We ran r²SCAN+rVV10 on a surface Hf atom (bonded to 6 O; 0.9 Å below the adsorbate-free surface's top heavy atom) beside reacted SiH3(NiPr2) (split into C6H16NSi (on Hf and O) and H (on Hf)) on bare m-HfO2(001) surface (surface coverage 0.95 nm⁻²) (remark: the surface is metastable, as it has a lower form; other products may be lower) and found that its shortest Hf-O bond distance is 2.04 Å and its longest Hf–O bond is 2.27 Å.